DFT (r2SCAN) run on (100) Co3Pt3Ni2 surface in Immm, No. 71, 7.3 Å film finished: magnetization M = 1.1 μB/atom
DFT-LDA run on LiAg3Ru2O6 in C2/m (remark: doubtful: the run may have ended in a false, metastable or unconverged electronic or spin state) finished: magnetization M = 0.1 μB/atom
HISS run on (110) Cd2Mn3O8 surface in C2/m, No. 12, 10.0 Å film (remark: not the ground state) finished: magnetization M = 0.7 μB/atom
DFT-LDA run on NbMnRuIr in F-43m, No. 216 finished: magnetization M = 1.2 μB/atom
hybrid DFT (HSE06) run on (11-20) ZnMoF6 surface in R-3, No. 148, 10.4 Å film finished: magnetization M = 0.2 μB/atom
r²SCAN+rVV10 run on Rb3CrH6 in Fm-3m, No. 225 finished: magnetization M = 0.3 μB/atom
HISS run on (10-10) Mo2CrRuN4 surface in P-3m1, No. 164, 9.7 Å film finished: magnetization M = 0.4 μB/atom
DFT-LDA run on (11-20) RbIrPoO6 surface in P312, No. 149, 5.5 Å film finished: magnetization M = 0.0 μB/atom
PBEsol+SOC run on TmVO4 in I41/amd, (110) surface, 5.0 Å film finished: magnetization M = 0.3 μB/atom
DFT (PBEsol) run on Ca6VSO7 in F-43m finished: magnetization M = 0.1 μB/atom
DFT (PBEsol) run on (101) SmB2C2 surface in P4/mbm, No. 127, 6.1 Å film finished: magnetization M = 1.2 μB/atom
DFT (r2SCAN) run on (11-20) Co3PdNi2 surface in P-6m2, No. 187, 7.6 Å film finished: magnetization M = 1.3 μB/atom